Relaxed structures from a DFT study of Ge on C's site at the 90° Shockley partial in C (Fd-3m)

They can include metastable forms and reference structures, such as a clean host or a free molecule. Learned potentials proposed many of the starting structures, and made any amorphous part.

The defect in the dipole's cell (C575Ge, charge -1, net moment 1 μB), relaxed in r2SCAN:
576
Lattice="12.3639 -12.4029 0.0097 13.8274 12.4029 -0.0127 0 0 10.0687" pbc="T T T"
C 12.929 -10.568 0.012
C 14.339 -10.036 0.015
C 9.914 -8.522 0.009
C 14.278 -8.494 0.012
C 11.364 -7.991 0.011
C 15.699 -7.963 0.009
C 6.918 -6.468 0.011
C 11.339 -6.44 0.01
C 15.683 -6.44 0.009
C 12.797 -5.925 0.011
C 17.12 -5.938 0.003
C 12.815 -4.38 0.012
C 17.131 -4.428 0.009
C 18.565 -3.955 0.018
C 14.279 -3.874 0.012
C 5.401 -3.85 0.003
C 9.894 -3.844 0.007
C 18.598 -2.452 0.023
C 9.956 -2.289 0.011
C 14.346 -2.331 0.014
C 20.029 -2.108 0.041
C 2.364 -1.814 0.013
C 11.472 -1.791 0.012
C 15.811 -1.834 0.013
C 15.937 -0.284 0.015
C 2.203 -0.246 0.03
C 11.621 -0.245 0.022
C 0.719 0.265 0.011
C 4.982 0.317 0.045
C 13.103 0.259 0.013
C 17.657 1.735 -0.002
C 13.246 1.806 0.012
C 22.38 1.763 -0.002
C 4.835 1.893 0.006
C 8.996 1.929 0.019
C 19.233 2.214 0.021
C 14.735 2.313 0.011
C 23.816 2.333 -0.003
C 10.428 2.376 0.009
C 19.259 3.806 0.011
C 10.484 3.901 0.005
C 14.812 3.859 0.008
C 20.755 4.343 0.003
C 11.931 4.395 0.004
C 16.298 4.365 0.008
C 7.637 5.948 -0.005
C 11.955 5.927 0.001
C 16.316 5.922 0.003
C 9.081 6.435 0.005
C 13.4 6.441 0
C 17.787 6.443 0.003
C 9.078 7.943 0.01
C 13.384 7.982 -0.005
C 17.768 8.009 -0.003
C 14.823 8.506 -0.004
C 14.761 10.053 -0.006
C 8.773 0.447 0.176
Ge 20.332 -0.363 0.31
C 7.272 0.458 0.843
C 6.945 1.944 1.139
C 7.661 -3.815 1.234
C 7.673 -2.234 1.204
C 22.036 -0.426 1.161
C 24.762 0.247 1.243
C 8.325 2.475 1.249
C 5.481 4.458 1.231
C 12.597 10.035 1.245
C 14.009 10.567 1.25
C 10.759 -10.585 1.264
C 12.181 -10.05 1.269
C 12.11 -8.504 1.269
C 16.425 -8.47 1.262
C 9.149 -8.027 1.268
C 13.545 -7.981 1.269
C 9.128 -6.451 1.265
C 13.523 -6.44 1.269
C 17.839 -6.442 1.256
C 19.283 -5.959 1.266
C 6.178 -5.941 1.269
C 10.601 -5.927 1.269
C 14.967 -5.927 1.268
C 19.285 -4.463 1.276
C 10.615 -4.367 1.269
C 14.985 -4.393 1.27
C 6.169 -4.349 1.259
C 20.724 -3.98 1.311
C 12.098 -3.862 1.271
C 16.434 -3.898 1.27
C 20.718 -2.487 1.323
C 16.49 -2.361 1.273
C 3.132 -2.321 1.273
C 12.164 -2.315 1.274
C 17.938 -1.888 1.281
C 22.133 -1.942 1.257
C 4.591 -1.762 1.282
C 13.65 -1.81 1.273
C 9.26 -1.741 1.252
C 13.772 -0.262 1.275
C 18.011 -0.308 1.295
C 4.44 -0.199 1.342
C 9.512 -0.191 1.315
C 15.249 0.239 1.27
C 2.898 0.293 1.302
C 10.967 0.281 1.288
C 11.097 1.831 1.272
C 15.426 1.785 1.271
C 2.716 1.855 1.267
C 21.544 2.216 1.272
C 12.56 2.329 1.271
C 16.956 2.282 1.273
C 4.102 2.403 1.259
C 17.021 3.838 1.269
C 21.492 3.814 1.261
C 12.633 3.871 1.265
C 8.346 3.96 1.258
C 18.522 4.341 1.275
C 9.784 4.425 1.261
C 14.099 4.38 1.265
C 9.8 5.935 1.263
C 14.124 5.925 1.26
C 18.53 5.924 1.263
C 11.237 6.44 1.258
C 15.585 6.442 1.26
C 11.226 7.966 1.254
C 15.566 7.995 1.257
C 12.651 8.493 1.252
C 17.021 8.527 1.257
C 13.868 12.139 1.25
C 19.84 1.73 1.367
C 19.39 0.249 1.651
C 7.369 -0.159 2.317
C 6.206 2.47 2.436
C 12.932 -10.567 2.528
C 14.341 -10.034 2.532
C 9.911 -8.526 2.525
C 14.279 -8.493 2.528
C 11.363 -7.994 2.526
C 15.701 -7.968 2.525
C 6.918 -6.464 2.527
C 11.338 -6.442 2.527
C 15.685 -6.442 2.525
C 8.391 -5.924 2.521
C 12.796 -5.926 2.528
C 17.121 -5.939 2.52
C 12.815 -4.382 2.529
C 17.132 -4.429 2.527
C 8.394 -4.341 2.512
C 18.571 -3.962 2.529
C 14.278 -3.875 2.529
C 5.433 -3.819 2.523
C 9.888 -3.837 2.528
C 18.582 -2.474 2.542
C 22.833 -2.415 2.518
C 9.939 -2.279 2.534
C 14.342 -2.334 2.531
C 5.392 -2.221 2.514
C 2.356 -1.817 2.526
C 11.464 -1.787 2.538
C 15.8 -1.838 2.532
C 7.019 -1.699 2.451
C 15.9 -0.287 2.536
C 24.075 -0.287 2.493
C 2.197 -0.246 2.536
C 17.339 0.182 2.53
C 22.567 0.197 2.45
C 0.723 0.265 2.518
C 13.099 0.26 2.544
C 13.245 1.807 2.532
C 22.356 1.761 2.5
C 4.81 1.942 2.525
C 8.964 1.878 2.518
C 14.734 2.315 2.53
C 23.808 2.324 2.507
C 10.413 2.353 2.527
C 10.476 3.89 2.521
C 14.811 3.861 2.525
C 6.202 3.966 2.473
C 11.928 4.388 2.522
C 16.298 4.369 2.526
C 20.754 4.351 2.526
C 7.632 4.453 2.509
C 11.953 5.922 2.518
C 16.318 5.927 2.52
C 7.638 5.951 2.519
C 9.083 6.431 2.527
C 13.399 6.438 2.517
C 17.794 6.451 2.52
C 9.081 7.933 2.538
C 13.384 7.98 2.512
C 17.778 8.026 2.514
C 10.505 8.462 2.519
C 14.821 8.504 2.513
C 14.758 10.05 2.509
C 11.86 10.545 2.503
C 19.959 -1.934 2.635
C 11.611 -0.243 2.555
C 8.819 0.317 2.555
C 17.621 1.75 2.563
C 19.228 2.279 2.602
C 19.251 3.836 2.562
C 5.032 0.446 2.697
C 19.597 -0.435 2.98
C 6.521 0.454 3.376
C 18.1 -0.449 3.664
C 21.965 -0.319 3.716
C 6.849 1.933 3.671
C 10.753 -10.589 3.779
C 12.179 -10.052 3.785
C 12.109 -8.505 3.785
C 16.424 -8.463 3.788
C 9.16 -8.009 3.784
C 13.544 -7.982 3.787
C 9.136 -6.443 3.781
C 13.523 -6.442 3.786
C 17.843 -6.438 3.775
C 6.177 -5.939 3.786
C 10.605 -5.922 3.784
C 14.966 -5.928 3.785
C 19.284 -5.949 3.786
C 6.169 -4.351 3.779
C 10.618 -4.366 3.785
C 14.984 -4.398 3.788
C 19.29 -4.446 3.793
C 20.726 -3.96 3.804
C 12.101 -3.861 3.787
C 16.429 -3.905 3.787
C 7.656 -3.816 3.77
C 20.715 -2.452 3.827
C 16.477 -2.382 3.792
C 3.123 -2.33 3.779
C 12.169 -2.316 3.791
C 7.665 -2.231 3.753
C 17.908 -1.935 3.783
C 22.096 -1.896 3.761
C 4.56 -1.763 3.778
C 13.654 -1.809 3.791
C 9.221 -1.742 3.812
C 13.782 -0.262 3.799
C 4.291 -0.192 3.839
C 15.258 0.241 3.794
C 24.763 0.245 3.752
C 2.848 0.287 3.804
C 10.916 0.287 3.825
C 11.087 1.831 3.792
C 15.423 1.79 3.795
C 2.712 1.86 3.784
C 12.557 2.328 3.788
C 16.94 2.294 3.796
C 21.591 2.294 3.786
C 4.103 2.42 3.786
C 8.29 2.394 3.76
C 17.016 3.848 3.79
C 21.527 3.85 3.779
C 8.329 3.922 3.767
C 12.632 3.871 3.783
C 9.776 4.404 3.778
C 14.099 4.38 3.782
C 18.516 4.363 3.798
C 5.484 4.456 3.752
C 9.795 5.921 3.779
C 14.124 5.924 3.777
C 18.526 5.933 3.785
C 11.237 6.43 3.775
C 15.584 6.441 3.777
C 11.228 7.955 3.771
C 15.565 7.992 3.772
C 12.653 8.489 3.769
C 17.017 8.523 3.772
C 12.6 10.033 3.762
C 14.013 10.567 3.766
C 13.876 12.139 3.76
C 9.365 -0.195 3.861
C 20.128 1.738 3.852
C 20.502 0.184 3.962
C 6.429 -0.178 4.83
C 12.933 -10.567 5.046
C 14.341 -10.035 5.049
C 9.914 -8.523 5.043
C 14.28 -8.491 5.046
C 11.364 -7.992 5.044
C 15.702 -7.959 5.044
C 6.919 -6.463 5.045
C 11.34 -6.44 5.044
C 15.688 -6.433 5.044
C 8.393 -5.927 5.037
C 12.798 -5.924 5.045
C 17.129 -5.927 5.038
C 12.816 -4.38 5.047
C 17.145 -4.408 5.045
C 8.399 -4.35 5.028
C 14.282 -3.872 5.047
C 5.401 -3.848 5.038
C 9.894 -3.843 5.042
C 22.832 -2.422 5.019
C 5.344 -2.292 5.028
C 9.956 -2.289 5.046
C 14.348 -2.329 5.049
C 2.365 -1.814 5.048
C 11.472 -1.791 5.048
C 15.818 -1.833 5.046
C 6.796 -1.725 4.963
C 15.973 -0.288 5.025
C 24.102 -0.288 5.002
C 17.515 0.191 4.997
C 22.651 0.187 4.963
C 0.724 0.264 5.046
C 17.68 1.74 5.024
C 13.246 1.806 5.049
C 22.378 1.76 5.03
C 4.835 1.893 5.041
C 14.734 2.314 5.049
C 23.816 2.329 5.031
C 10.428 2.375 5.044
C 6.208 2.451 4.968
C 19.262 3.82 5.048
C 10.485 3.899 5.039
C 14.811 3.86 5.044
C 6.198 3.956 5.001
C 7.631 4.444 5.023
C 11.931 4.394 5.039
C 16.297 4.368 5.045
C 20.757 4.352 5.038
C 7.638 5.948 5.03
C 11.956 5.925 5.035
C 16.316 5.924 5.04
C 9.082 6.432 5.036
C 13.401 6.44 5.034
C 17.786 6.448 5.039
C 9.079 7.938 5.042
C 13.386 7.981 5.03
C 17.767 8.011 5.033
C 10.505 8.46 5.021
C 14.824 8.505 5.031
C 14.762 10.052 5.028
C 11.863 10.541 5.013
C 18.592 -3.923 5.052
C 18.629 -2.395 5.063
C 20.08 -1.938 5.119
C 2.205 -0.246 5.064
C 11.621 -0.245 5.059
C 4.983 0.317 5.08
C 13.103 0.259 5.051
C 8.995 1.929 5.054
C 19.256 2.236 5.061
C 8.772 0.446 5.211
C 20.406 -0.448 5.364
C 7.272 0.458 5.878
C 21.916 -0.447 6.107
C 7.673 -2.233 6.239
C 6.945 1.944 6.174
C 10.763 -10.586 6.294
C 12.184 -10.05 6.301
C 12.112 -8.503 6.302
C 16.426 -8.468 6.296
C 9.151 -8.026 6.301
C 13.547 -7.98 6.303
C 9.129 -6.45 6.299
C 13.526 -6.438 6.303
C 17.841 -6.437 6.29
C 19.283 -5.953 6.298
C 6.178 -5.938 6.304
C 10.602 -5.926 6.303
C 14.971 -5.922 6.302
C 19.29 -4.452 6.308
C 10.616 -4.366 6.303
C 14.991 -4.388 6.304
C 6.169 -4.348 6.294
C 20.729 -3.981 6.322
C 12.1 -3.86 6.306
C 16.443 -3.888 6.303
C 7.661 -3.814 6.269
C 20.732 -2.496 6.345
C 16.504 -2.351 6.306
C 3.133 -2.321 6.308
C 12.167 -2.314 6.309
C 17.958 -1.869 6.312
C 22.124 -1.945 6.275
C 4.592 -1.761 6.317
C 13.657 -1.808 6.307
C 9.26 -1.741 6.287
C 13.79 -0.263 6.304
C 18.098 -0.316 6.29
C 9.512 -0.191 6.35
C 15.287 0.241 6.296
C 24.764 0.244 6.267
C 2.9 0.293 6.336
C 10.967 0.281 6.324
C 19.905 1.699 6.341
C 11.097 1.831 6.308
C 15.442 1.784 6.301
C 2.717 1.856 6.301
C 21.547 2.217 6.292
C 12.56 2.329 6.306
C 16.974 2.275 6.304
C 4.103 2.405 6.293
C 8.325 2.475 6.284
C 17.028 3.836 6.301
C 21.497 3.818 6.291
C 12.634 3.871 6.3
C 8.346 3.959 6.291
C 18.526 4.346 6.306
C 9.785 4.423 6.294
C 14.1 4.38 6.3
C 5.482 4.46 6.265
C 9.801 5.931 6.295
C 14.124 5.925 6.295
C 18.531 5.927 6.297
C 11.238 6.438 6.292
C 15.585 6.442 6.295
C 11.227 7.965 6.287
C 15.567 7.995 6.292
C 12.652 8.491 6.285
C 17.021 8.528 6.292
C 12.597 10.032 6.277
C 14.009 10.566 6.282
C 13.87 12.138 6.278
C 4.441 -0.199 6.377
C 19.568 0.152 6.412
C 7.369 -0.159 7.352
C 22.57 0.201 7.45
C 8.395 -4.34 7.546
C 22.832 -2.406 7.546
C 5.392 -2.221 7.549
C 7.019 -1.699 7.486
C 24.074 -0.29 7.495
C 0.725 0.265 7.549
C 22.369 1.767 7.519
C 23.814 2.326 7.534
C 6.206 2.471 7.47
C 6.202 3.966 7.506
C 7.631 4.454 7.541
C 13.383 7.98 7.546
C 17.779 8.026 7.549
C 10.504 8.465 7.547
C 14.821 8.504 7.547
C 14.758 10.05 7.543
C 11.86 10.546 7.529
C 12.933 -10.567 7.561
C 14.342 -10.033 7.566
C 9.914 -8.524 7.557
C 14.279 -8.492 7.562
C 11.364 -7.992 7.559
C 15.702 -7.966 7.559
C 6.919 -6.465 7.56
C 11.34 -6.44 7.56
C 15.687 -6.44 7.559
C 8.392 -5.924 7.554
C 12.798 -5.925 7.561
C 17.124 -5.934 7.553
C 12.817 -4.38 7.562
C 17.137 -4.42 7.56
C 14.282 -3.872 7.562
C 18.575 -3.943 7.563
C 5.433 -3.82 7.558
C 9.889 -3.837 7.562
C 18.604 -2.441 7.574
C 9.941 -2.279 7.568
C 14.351 -2.329 7.563
C 20.017 -1.948 7.612
C 2.356 -1.817 7.56
C 11.466 -1.787 7.571
C 15.819 -1.83 7.564
C 15.949 -0.279 7.557
C 2.197 -0.245 7.568
C 11.616 -0.244 7.586
C 17.434 0.188 7.574
C 8.819 0.317 7.59
C 13.11 0.26 7.574
C 17.661 1.738 7.585
C 13.251 1.806 7.564
C 4.81 1.942 7.56
C 8.964 1.878 7.553
C 19.254 2.25 7.59
C 14.742 2.312 7.561
C 10.413 2.353 7.561
C 19.26 3.82 7.573
C 10.476 3.89 7.556
C 14.815 3.859 7.558
C 11.928 4.389 7.556
C 16.302 4.365 7.558
C 20.758 4.35 7.554
C 11.952 5.923 7.552
C 16.32 5.925 7.554
C 7.638 5.952 7.55
C 9.085 6.428 7.554
C 13.399 6.438 7.552
C 17.795 6.45 7.554
C 9.084 7.926 7.558
C 19.92 -0.477 7.684
C 5.032 0.446 7.732
C 6.521 0.454 8.411
C 22.016 -0.294 8.729
C 20.565 0.265 8.705
C 6.849 1.933 8.705
C 10.754 -10.587 8.808
C 12.179 -10.051 8.818
C 12.109 -8.505 8.819
C 16.423 -8.464 8.822
C 9.163 -8.005 8.818
C 13.544 -7.982 8.82
C 9.138 -6.442 8.815
C 13.523 -6.442 8.82
C 17.841 -6.44 8.808
C 19.283 -5.951 8.817
C 6.177 -5.943 8.819
C 10.606 -5.921 8.818
C 14.965 -5.929 8.819
C 19.287 -4.45 8.822
C 6.169 -4.353 8.814
C 10.619 -4.365 8.819
C 14.984 -4.398 8.821
C 20.734 -3.979 8.818
C 12.102 -3.86 8.821
C 16.428 -3.904 8.82
C 7.656 -3.817 8.804
C 20.722 -2.488 8.834
C 16.486 -2.38 8.825
C 3.123 -2.33 8.813
C 12.171 -2.315 8.824
C 7.665 -2.231 8.787
C 17.925 -1.903 8.828
C 22.098 -1.894 8.796
C 4.56 -1.763 8.812
C 13.659 -1.808 8.823
C 9.221 -1.742 8.846
C 18.037 -0.418 8.811
C 13.792 -0.261 8.826
C 15.273 0.243 8.822
C 24.764 0.248 8.774
C 2.847 0.287 8.838
C 11.089 1.831 8.826
C 15.432 1.788 8.823
C 20.14 1.75 8.798
C 2.711 1.859 8.819
C 12.56 2.327 8.82
C 16.952 2.286 8.823
C 21.599 2.306 8.804
C 4.102 2.419 8.82
C 8.29 2.394 8.794
C 17.021 3.84 8.82
C 8.328 3.923 8.801
C 12.633 3.871 8.816
C 21.533 3.853 8.81
C 18.52 4.346 8.823
C 9.775 4.406 8.812
C 14.1 4.378 8.815
C 5.484 4.455 8.785
C 9.794 5.924 8.813
C 14.124 5.924 8.811
C 18.529 5.925 8.815
C 11.236 6.433 8.809
C 15.584 6.439 8.811
C 11.226 7.96 8.804
C 15.565 7.992 8.806
C 12.652 8.492 8.802
C 17.017 8.523 8.806
C 12.599 10.036 8.795
C 14.012 10.568 8.798
C 13.876 12.14 8.787
C 4.29 -0.192 8.873
C 9.366 -0.195 8.895
C 10.918 0.288 8.857
C 6.429 -0.178 9.865
C 6.796 -1.725 9.997
C 24.122 -0.281 10.031
C 22.69 0.197 10.009
C 6.207 2.451 10.002
C 6.197 3.956 10.035
C 11.865 10.546 10.048
C 8.393 -5.929 10.072
C 8.399 -4.351 10.063
C 22.832 -2.415 10.057
C 5.343 -2.293 10.062
C 17.445 0.188 10.057
C 7.63 4.445 10.057
C 10.504 8.465 10.057
